Q: What does DD-PBE0 on HSE06 geometries give for Cd_Ga in beta-Ga2O3 (charge +1, spin 1, on the Ga site with 6 O at a mean 2.00 Å, about Cs symmetry, nucleus: Ga with 6 O at 1.93 to 2.04 Å, 2.01 Å from the atom with the most spin, mean of 2 alike)?
A: The ⁶⁹Ga quadrupole coupling constant is 10.5 MHz and the N↑ − N↓ in the atom's Voronoi cell is -0.005 electrons.

Task: estimate the PBEsol on HSE06 geometries result for the Li_Ga–O_N pair in wurtzite GaN (P63mc, #186) (charge 0, spin 1/2, about Cs symmetry, nucleus: Ga with 4 N at 1.93 to 1.95 Å, 1.94 Å from the atom with the most spin).
Answer: ⁶⁹Ga quadrupole coupling constant 9.21 MHz and N↑ − N↓ in the atom's Voronoi cell 0.000 electrons

Q: What does HSE give for Ga on Si's site next to interstitial C in 4H-SiC (P63mc) (4H polytype, charge 0, spin 1/2, on the quasi-cubic site of Si, about Cs symmetry, nucleus: Ga with 5 C at 1.96 to 2.21 Å, part of the defect, 2.2 Å from the atom with the most spin)?
A: The ⁶⁹Ga quadrupole coupling constant is 66.8 MHz, the nuclear quadrupole coupling asymmetry η is 0.03, the N↑ − N↓ in the atom's Voronoi cell is -0.001 electrons, the s-orbital spin population in the atom's PAW sphere is -0.001 electrons and the N_p↑ − N_p↓ in the atom's PAW sphere is -0.003 electrons.